Na3Y3ZrS8 [R-3m] by r²SCAN → mean net atomic charge of Na from Bader analysis 0.87 e, mean net atomic charge of Y from Bader analysis 2.03 e, mean net atomic charge of Zr from Bader analysis 2.24 e, mean net atomic charge of S from Bader analysis -1.37 e
LaSc2Cu6 [P6/mmm] by r²SCAN → mean net atomic charge of La from Bader analysis 1.27 e, mean net atomic charge of Sc from Bader analysis 1.61 e, mean net atomic charge of Cu from Bader analysis -0.75 e
Y4TeS3 [P6_3/mmc] by r²SCAN → mean net atomic charge of Y from Bader analysis 1.69 e, mean net atomic charge of Te from Bader analysis -1.46 e, mean net atomic charge of S from Bader analysis -1.76 e
Na2CeGeTe4 [P2/m] by r2SCAN+rVV10 → mean net atomic charge of Na from Bader analysis 0.85 e, mean net atomic charge of Ce from Bader analysis 1.68 e, mean net atomic charge of Ge from Bader analysis 0.55 e, mean net atomic charge of Te from Bader analysis -0.98 e
Bi3TiO7 [C222_1] by r²SCAN → mean net atomic charge of Bi from Bader analysis 2.05 e, mean net atomic charge of Ti from Bader analysis 2.34 e, mean net atomic charge of O from Bader analysis -1.21 e
BiScO3 [P21/c] by r²SCAN → mean net atomic charge of Bi from Bader analysis 1.88 e, mean net atomic charge of Sc from Bader analysis 2.10 e, mean net atomic charge of O from Bader analysis -1.32 e
CoRu4Al5 [P4/mmm] by r²SCAN → mean net atomic charge of Co from Bader analysis -1.60 e, mean net atomic charge of Ru from Bader analysis -2.14 e, mean net atomic charge of Al from Bader analysis 2.03 e
Fr3LaNb2O8 [P-3m1] by r²SCAN → mean net atomic charge of Fr from Bader analysis 0.88 e, mean net atomic charge of La from Bader analysis 2.24 e, mean net atomic charge of Nb from Bader analysis 2.63 e, mean net atomic charge of O from Bader analysis -1.26 e
Ir3Ge7 [Im-3m] by r²SCAN → mean net atomic charge of Ir from Bader analysis -1.01 e, mean net atomic charge of Ge from Bader analysis 0.43 e
K4Pb3O8 [R-3m] by r²SCAN → mean net atomic charge of K from Bader analysis 0.84 e, mean net atomic charge of Pb from Bader analysis 2.01 e, mean net atomic charge of O from Bader analysis -1.17 e
BaPdGe3 [Cmcm] by r²SCAN → mean net atomic charge of Ba from Bader analysis 1.27 e, mean net atomic charge of Pd from Bader analysis -0.70 e, mean net atomic charge of Ge from Bader analysis -0.19 e
Sc5HfZn4 [P4/mmm] by r²SCAN → mean net atomic charge of Sc from Bader analysis 1.39 e, mean net atomic charge of Hf from Bader analysis -1.12 e, mean net atomic charge of Zn from Bader analysis -1.45 e
Mg2AlSi2 [P-1] by r²SCAN → mean net atomic charge of Mg from Bader analysis 1.56 e, mean net atomic charge of Al from Bader analysis 1.49 e, mean net atomic charge of Si from Bader analysis -2.30 e
Cu3VO4 [I-42m] by r²SCAN → mean net atomic charge of Cu from Bader analysis 0.83 e, mean net atomic charge of V from Bader analysis 2.12 e, mean net atomic charge of O from Bader analysis -1.15 e
Nd3CBr5 [P-1] by r2SCAN+rVV10 → mean net atomic charge of Nd from Bader analysis 1.72 e, mean net atomic charge of C from Bader analysis -1.46 e, mean net atomic charge of Br from Bader analysis -0.74 e
BiCuF5 [C2/c] by r2SCAN+U → mean net atomic charge of Bi from Bader analysis 2.30 e, mean net atomic charge of Cu from Bader analysis 1.47 e, mean net atomic charge of F from Bader analysis -0.75 e
LaInSn6 [P4/mmm] by r²SCAN → mean net atomic charge of La from Bader analysis 1.35 e, mean net atomic charge of In from Bader analysis 0.21 e, mean net atomic charge of Sn from Bader analysis -0.26 e
YPd4GaAl2 [R-3m] by r²SCAN → mean net atomic charge of Y from Bader analysis 1.80 e, mean net atomic charge of Pd from Bader analysis -1.42 e, mean net atomic charge of Ga from Bader analysis 0.60 e, mean net atomic charge of Al from Bader analysis 1.64 e
K3NaCr2Br9 [P-3m1] by r2SCAN+U+rVV10 → mean net atomic charge of K from Bader analysis 0.89 e, mean net atomic charge of Na from Bader analysis 0.86 e, mean net atomic charge of Cr from Bader analysis 1.41 e, mean net atomic charge of Br from Bader analysis -0.71 e
NbRuAs [F-43m] by r²SCAN → mean net atomic charge of Nb from Bader analysis 1.33 e, mean net atomic charge of Ru from Bader analysis -0.77 e, mean net atomic charge of As from Bader analysis -0.56 e
C32H28N2O6S2 [P-1] by r2SCAN+rVV10 → mean net atomic charge of C from Bader analysis 0.24 e, mean net atomic charge of H from Bader analysis 0.05 e, mean net atomic charge of O from Bader analysis -1.20 e, mean net atomic charge of N from Bader analysis -1.32 e, mean net atomic charge of S from Bader analysis 0.31 e
CmAs [Fm-3m] by r2SCAN+rVV10 → average QTAIM charge on Cm 1.57 e, mean net atomic charge of As from Bader analysis -1.57 e
ScRuAs [Ima2] by r²SCAN → mean net atomic charge of Sc from Bader analysis 1.60 e, mean net atomic charge of Ru from Bader analysis -0.58 e, mean net atomic charge of As from Bader analysis -1.01 e
C7H5Br2O2Re [P2_1/m] by r2SCAN+rVV10 → mean net atomic charge of Re from Bader analysis 1.40 e, mean net atomic charge of H from Bader analysis 0.15 e, mean net atomic charge of C from Bader analysis 0.17 e, mean net atomic charge of O from Bader analysis -1.19 e, mean net atomic charge of Br from Bader analysis -0.47 e
ZrTaSe4 [P2/m] by r2SCAN+rVV10 → mean net atomic charge of Zr from Bader analysis 1.93 e, mean net atomic charge of Ta from Bader analysis 1.79 e, mean net atomic charge of Se from Bader analysis -0.93 e
HfZrIr2 [Cmcm] by r²SCAN → mean net atomic charge of Hf from Bader analysis 1.80 e, mean net atomic charge of Zr from Bader analysis 1.77 e, mean net atomic charge of Ir from Bader analysis -1.78 e
CuC10O2N2H8S2 [P-1] by r2SCAN+rVV10 → mean net atomic charge of N from Bader analysis -0.74 e, mean net atomic charge of H from Bader analysis 0.10 e, mean net atomic charge of Cu from Bader analysis 0.95 e, mean net atomic charge of C from Bader analysis 0.13 e, mean net atomic charge of O from Bader analysis -0.65 e, mean net atomic charge of S from Bader analysis -0.11 e
inverse spinel CuGa2O4 [Imma] by r²SCAN → mean net atomic charge of Cu from Bader analysis 1.22 e, mean net atomic charge of Ga from Bader analysis 1.97 e, mean net atomic charge of O from Bader analysis -1.29 e
PbMgCdBr6 [P-31c] by r2SCAN+rVV10 → mean net atomic charge of Pb from Bader analysis 1.25 e, mean net atomic charge of Mg from Bader analysis 1.71 e, mean net atomic charge of Cd from Bader analysis 1.10 e, mean net atomic charge of Br from Bader analysis -0.68 e
LaRu2Si2N [I4/mmm] by r²SCAN → mean net atomic charge of La from Bader analysis 1.80 e, mean net atomic charge of Ru from Bader analysis -1.18 e, mean net atomic charge of Si from Bader analysis 1.41 e, mean net atomic charge of N from Bader analysis -2.26 e
Mn2CrTi3(PO4)6 [R3] by r2SCAN+U → mean net atomic charge of Mn from Bader analysis 1.63 e, mean net atomic charge of Cr from Bader analysis 2.02 e, mean net atomic charge of Ti from Bader analysis 2.38 e, mean net atomic charge of P from Bader analysis 3.91 e, mean net atomic charge of O from Bader analysis -1.49 e
La3Zn2Ge2 [Immm] by r²SCAN → mean net atomic charge of La from Bader analysis 1.33 e, mean net atomic charge of Zn from Bader analysis -0.50 e, mean net atomic charge of Ge from Bader analysis -1.50 e